Computed values

CrCoSi2 [P21]
functional: Meep, on r²SCAN
wire-grid polarisation extinction ratio for 365 nm light: 30.4 dB
wire-grid transmission for the passed polarisation at 365 nm: 65 %